Calculated properties

DFT (LDA) run on wurtzite CdSe in P63mc, neutral O interstitial, 36-atom cell, Se-rich (remark: doubtful: it includes the strain energy of another functional's geometry) finished: defect formation energy = -0.28 eV